We ran SevenNet-l3i5 (machine-learned potential) on the neutral point defect V_Ge (site 1 of 11) in triclinic Ge₁₁Si₃ (P1, #1) (42-atom simulation cell, Si-rich chemical potentials) and found that its formation energy E_f is 2.13 eV.

When the neutral point defect Sᵢ in trigonal ordered MoS₀.₅Se₁.₅ (P3m1, #156) (relative to the pure elements, supercell of 24 atoms) is calculated with rVV10 (remark: doubtful: it includes the strain energy of another functional's geometry), the formation energy E_f is 3.57 eV.

When the neutral point defect V_O (site 5 of 5) in orthorhombic ordered Mg₀.₃₇₅Zn₀.₆₂₅O (Amm2, #38) (relative to the pure elements, supercell of 32 atoms) is calculated with PBE (remark: doubtful: it includes the strain energy of another functional's geometry), the formation energy E_f is 3.84 eV.

We ran LDA on the neutral point defect V_O (4-fold site) in tetragonal HfZr₂SiO₈ (I4̄, #82) (relative to the pure elements, supercell of 24 atoms) (remark: doubtful: it includes the strain energy of another functional's geometry) and found that its formation energy E_f is 6.43 eV.

When a neutral Si interstitial in BaSi6N8O (Imm2) (32-atom cell, from the pure elements) is calculated with PBEsol (remark: doubtful: the cell isn't fully relaxed), the formation energy E_f is 4.14 eV.

When the neutral point defect V_Li (14-fold site) in monoclinic LiH₂N (C2, #5) (relative to the pure elements, supercell of 32 atoms) is calculated with PBE, the formation energy E_f is 3.25 eV.

When the neutral point defect Hᵢ in orthorhombic Ba₄Ti₂PtO₁₀ (Cmce, #64) (relative to the pure elements, supercell of 34 atoms) is calculated with PBEsol, the formation energy E_f is 0.62 eV.

We ran PET-OMat-S (machine-learned potential) on the neutral point defect V_Hf in trigonal HfTi₂N₃ (P3̄m1, #164) (relative to the pure elements, supercell of 24 atoms) and found that its formation energy E_f is 2.63 eV.